compound, system, functional, remark, Bader charge on the attacked P atom [e], partial charge (Bader) on the leaving O [e], Bader effective charge of the O atom originating from the molecule [e], q_Bader(transferred H) [e]
phosphosilicate glass with one P to eight Si (modelled as Si32P4O74), "reaction P-O + H2O → P-OH + H-O of one molecule with one P-O bond, at one 1.56 Å bond picked for a low transition state, with the attacked P bonded to 4 O, and the leaving O to 1 P and 1 Si at an angle of 153° to the bond, with the molecule beside it, before it reacts", r2SCAN+rVV10, the glass is a bond-switching model, 3.78, -1.61, -1.29, 0.65